Crystal	Space group	Case	experiment	Method	Remark	Result
Ti3MoSi4C8	R3m	at 1.5 GPa	-	optB88-vdW	-	density of states within about 0.4 eV of the Fermi level 0.241 states/eV per atom
MgBe2Zn2S5	R3m	(10-10) biaxial strain, ε = -3%	-	HSE06 hybrid DFT	-	lattice constant c 44.57 Å; density 3.166 g/cm³; mean distance to the nearest neighbour 2.185 Å; shortest distance from Be to its first shell of neighbours 2.049 Å; longest distance from Be to its first shell of neighbours 2.268 Å; strain normal to the (10-10) plane 2.697 %
NbNi2Al3	P4/mmm	-	-	r2SCAN meta-GGA	-	volume 13 Å³/atom
U3ReO12	Im-3m	-	-	r2SCAN meta-GGA	doubtful: the cells may be in different spin or electronic states, so their differences needn't come from the stated change	theoretical band gap 0.0 eV
IrNiFe2Ag3	Cm	-	-	HSE12	-	net magnetic moment 1.2 μB/atom
Ti3CrSe8	P-3m1	-	-	DFT-LDA	-	density of states within about 0.4 eV of the Fermi level 0.382 states/eV per atom; spin polarisation near the Fermi level 38.43 %; largest spin moment on one atom 2.682 μB
In3Al3As4Sb2	Cm	-	-	GGA-PBEsol	-	volume 27 Å³/atom
In6Te2S	C2/m	-	-	GGA-PBEsol	-	formation energy -0.2 eV/atom
cubic LaTiO3	Pm-3m	at 8 GPa	LaTiO3 (perovskite) at ambient pressure: band gap 0.2 eV (Mott insulator)	DFT-LDA	-	theoretical band gap 0.0 eV
Ba2YInAg2S2Se4	C2/m	+1.5% [100] uniaxial strain, lateral dimensions fixed	-	HSE06 hybrid DFT	-	mean electron effective mass 0.24 m_e
Ag6SnSO8	I4_1/amd	(110) biaxial strain, ε = -1%	-	HSE06 hybrid DFT	-	theoretical band gap 0.5 eV
Bi4GeSe3	P2/c	-	-	BEEF-vdW	-	density of states within about 0.4 eV of the Fermi level 0.487 states/eV per atom